Simulation summary

## Cd1 S1 Se1 Sn1 (R3m), constrained to the SnGeSSe lattice
MACE-MPA-0 (machine-learned potential) results
lowest optical phonon at the zone centre (negative if imaginary): 49.67 cm⁻¹

## Co2 In1 Ni1 (I4/mmm)
SevenNet-0 (machine-learned potential) results
lowest optical phonon at the zone centre (negative if imaginary): 64.40 cm⁻¹

## AgNa3O2 (R-3m)
MACE-MPA-0 (machine-learned potential) results
lowest optical phonon at the zone centre (negative if imaginary): -78.39 cm⁻¹

## Ag1 Th2 (I4/mcm), constrained to the Th2In lattice
DFT (r2SCAN) results
lowest optical phonon at the zone centre (negative if imaginary): 39.14 cm⁻¹

## rock-salt TiN (Fm-3m), -0.75% equibiaxial strain in (001)
GFN1-xTB (tight binding) results
lowest optical phonon at the zone centre (negative if imaginary): 269.0 cm⁻¹

## Tl2CdGeTe4 (I-42m)
DFT (PBEsol) results
lowest optical phonon at the zone centre (negative if imaginary): -46.60 cm⁻¹

## wurtzite InSb
DFT (PBE) results
lowest optical phonon at the zone centre (negative if imaginary): 25.07 cm⁻¹

## SnSi5C6 (R3)
MACE-MPA-0 (machine-learned potential) results
lowest optical phonon at the zone centre (negative if imaginary): 173.0 cm⁻¹

## Cd2 Pd1 (I4/mmm)
rev-vdW-DF2 results
lowest optical phonon at the zone centre (negative if imaginary): 100.3 cm⁻¹

## K1 La1 O6 Zr2 (Pmm2)
SevenNet-l3i5 (machine-learned potential) results
lowest optical phonon at the zone centre (negative if imaginary): 44.44 cm⁻¹

## B1 Ga3 N8 Sb4 (Pm)
PET-OMat-S (machine-learned potential) results
lowest optical phonon at the zone centre (negative if imaginary): -343.1 cm⁻¹

## Au1 F6 Li1 (R-3), +0.8% equibiaxial strain in (0001)
SevenNet-0 (machine-learned potential) results
lowest optical phonon at the zone centre (negative if imaginary): 86.85 cm⁻¹

## Al1 Ti1 (P-6m2)
DFT (r2SCAN) results
lowest optical phonon at the zone centre (negative if imaginary): 187.8 cm⁻¹

## NbAlCoNi (Pmmm), on the lattice of NbRuCoNi
DFT (PBEsol) results
lowest optical phonon at the zone centre (negative if imaginary): 120.4 cm⁻¹

## Co1 Ni1 Sn2 (P-3m1)
MACE-MPA-0 (machine-learned potential) results
lowest optical phonon at the zone centre (negative if imaginary): 138.7 cm⁻¹

## BAs, sheet
GFN1-xTB (tight binding) results
lowest optical phonon at the zone centre (negative if imaginary): -190.1 cm⁻¹

## GaS, sheet, +6% uniaxial strain in its plane, at right angles to a shortest lattice vector
DFT (PBEsol) results
lowest optical phonon at the zone centre (negative if imaginary): 62.27 cm⁻¹

## Ga3 In1 S1 Se3 (P3m1)
PET-MAD-S 1.6+D3(BJ) (machine-learned potential) results
lowest optical phonon at the zone centre (negative if imaginary): 20.17 cm⁻¹

## tetragonal BaTiO3 (P4mm)
DFT (r2SCAN) results
lowest optical phonon at the zone centre (negative if imaginary): -127.9 cm⁻¹
mean electronic relative permittivity: 5.456
long-wavelength refractive index (mean over directions): 2.336
birefringence (extraordinary less ordinary index): -0.151
experiment: electronic permittivity = 5.8 (from n squared), refractive index = 2.4 (perovskite), size of the birefringence = 0.064 (single crystal, at 600 nm)

## WMoSe4, sheet, -2% biaxial strain in its plane
PET-MAD-S 1.6 (machine-learned potential) results
lowest optical phonon at the zone centre (negative if imaginary): 106.1 cm⁻¹

## cubic TiS2 (Fd-3m), at 6 GPa
PET-OMAD-S (machine-learned potential) results
lowest optical phonon at the zone centre (negative if imaginary): 110.0 cm⁻¹

## half-Heusler YPdBi (F-43m)
CHGNet 0.3.0+D3(BJ) (machine-learned potential) results
lowest optical phonon at the zone centre (negative if imaginary): 96.04 cm⁻¹

## Fe3 Pd1 (P-3m1)
PET-OMat-S (machine-learned potential) results
lowest optical phonon at the zone centre (negative if imaginary): 25.83 cm⁻¹

## wurtzite CdS, +2.25% shear, axes [0001] and [1-100]
Stillinger-Weber (force field) results
lowest optical phonon at the zone centre (negative if imaginary): 96.27 cm⁻¹